Computed values

With r2SCAN meta-GGA, we obtain for Fe4GaAl3 (Pmmm) a volumetric mass density of 6.08 g/cm^3, an energy above the convex hull of competing phases of -4 meV atom⁻¹, an atomisation energy per atom of 4.26 eV per atom and a DOS(EF) of 0.22 per eV per atom.

Calculations on CrSi12As6 (R-3) (no spin) with r2SCAN meta-GGA yield a volumetric mass density of 3.40 g/cm^3, an atomisation energy per atom of 3.77 eV per atom and a DOS(EF) of 0.191 per eV per atom.

Calculations on NpLaO4 (R-3m) with r2SCAN+U yield a volumetric mass density of 8.75 g/cm^3 and an energy above the convex hull of competing phases of -25 meV atom⁻¹.

Calculations on SnLaPb2TlSe4S (R3m) with r2SCAN meta-GGA yield a volumetric mass density of 6.78 g/cm^3, an energy above the convex hull of competing phases of 25 meV atom⁻¹ and an atomisation energy per atom of 3.82 eV per atom.

Calculations on Ba3Sb2O8 (R-3m) with r2SCAN meta-GGA yield a volumetric mass density of 5.70 g/cm^3 and an atomisation energy per atom of 4.94 eV per atom.

With r2SCAN meta-GGA, we obtain for AgCu2Si3P3S3 (P31m) a volumetric mass density of 3.80 g/cm^3, an energy above the convex hull of competing phases of 53 meV atom⁻¹ and an atomisation energy per atom of 4.00 eV per atom.

With r2SCAN+U+rVV10, we obtain for RbFeSiO4 (P21) a volumetric mass density of 3.54 g/cm^3 and an energy above the convex hull of competing phases of -6 meV atom⁻¹.

With r2SCAN+rVV10, we obtain for BeCN2 (Amm2) a volumetric mass density of 2.24 g/cm^3, an energy above the convex hull of competing phases of 116 meV atom⁻¹ and an atomisation energy per atom of 5.82 eV per atom.

With r2SCAN+rVV10, we obtain for Ba2AuBi (Fm-3m) a volumetric mass density of 7.97 g/cm^3, an energy above the convex hull of competing phases of 24 meV atom⁻¹ and an atomisation energy per atom of 3.73 eV per atom.

With r2SCAN+U, we obtain for MoSrO4 (P2_1/c) a volumetric mass density of 5.12 g/cm^3 and an energy above the convex hull of competing phases of 88 meV atom⁻¹. Experimentally, MoSrO4 (scheelite, I41/a) has a density of 4.662 g/cm³.

Calculations on V4RhCr3Ca8O24 (P-1) with r2SCAN+U yield a volumetric mass density of 4.52 g/cm^3, an energy above the convex hull of competing phases of 60 meV atom⁻¹ and a DOS(EF) of 0.06 per eV per atom.

Calculations on RuZrTe (F-43m) with r2SCAN meta-GGA yield a volumetric mass density of 8.53 g/cm^3, an energy above the convex hull of competing phases of -53 meV atom⁻¹ and an atomisation energy per atom of 5.58 eV per atom.

Calculations on TaHfC (P3m1) with r2SCAN meta-GGA yield a volumetric mass density of 13.79 g/cm^3, an energy above the convex hull of competing phases of 78 meV atom⁻¹, an atomisation energy per atom of 7.99 eV per atom and a DOS(EF) of 0.77 per eV per atom.

Calculations on ordered Zr1.75Ti0.25Ni (Imma) with r2SCAN meta-GGA yield a volumetric mass density of 7.06 g/cm^3, an atomisation energy per atom of 5.49 eV per atom and a DOS(EF) of 1.146 per eV per atom.

With r2SCAN meta-GGA, we obtain for MgB (P6_3/mmc) (without spin polarization) a volumetric mass density of 2.22 g/cm^3, an atomisation energy per atom of 3.72 eV per atom and a DOS(EF) of 0.233 per eV per atom.

With r2SCAN meta-GGA, we obtain for Mg7NaK3Rb3H8F13 (Pmm2) a volumetric mass density of 3.03 g/cm^3, an energy above the convex hull of competing phases of 30 meV atom⁻¹ and an atomisation energy per atom of 3.67 eV per atom.